1. Cu2GaInSe4 (I-4, tetragonal): r²SCAN electron mass (in the ab plane) 0.064 m_e, electron mass (along c) 0.067 m_e